DFT results

[r2SCAN] BaCoIrP2 (I-4m2): magnetic moment per atom = 0.00 μ_B/atom
[r2SCAN] Gd5As2O10Br (C2/m): mean Bader basin volume V_Bader of Gd = 14.9 Å³, mean Bader basin volume V_Bader of As = 14.1 Å³, mean Bader basin volume V_Bader of O = 13.9 Å³, mean Bader basin volume V_Bader of Br = 30.6 Å³
[r²SCAN+SOC] C7H9AuN4S2 (P-1): SOC-induced valence-band spin splitting = 0.00 meV, linear spin-splitting coefficient for holes = 0.00 eV Å, spin-splitting energy ΔE (CB) = 0.00 meV, conduction-band spin-splitting coefficient α = 0.00 eV Å
[r²SCAN+rVV10] C14H10Li2O6 (P2_1/c): elastic modulus c46 = -0.6 GPa